| crystal | space group | functional | result |
|---|---|---|---|
| BaMg$_3$Pd$_2$ | Cmcm, orthorhombic | r2SCAN | nearest neighbours (Mg–Pd) 2.66 Å; nearest neighbours (Ba–Mg) 3.47 Å |
| Sr$_3$PtP$_4$ | Immm, orthorhombic | HSE06 | calculated band gap 0.00 eV |